DFT results

formula & space group & system & functional & remark & density of states within about 0.4 eV of the Fermi level [states/eV per atom] \\
\hline
B2 RhIn & - & - & HSEsol & - & 0.405 \\
tetragonal BaYB$_{12}$ & P4/mmm, tetragonal & - & HSE12s+SOC & - & 0.062 \\
Ca2PdZn3Al4 & P-4m2 & neutral Zn-on-Al antisite (site 3 of 3), 30-atom cell & HSE06 hybrid DFT & doubtful & 0.399 \\
rhombohedral Ga$_4$N$_3$P & R3m, rhombohedral & neutral missing P atom, simulation box of 32 atoms & OFR2 & - & 0.130 \\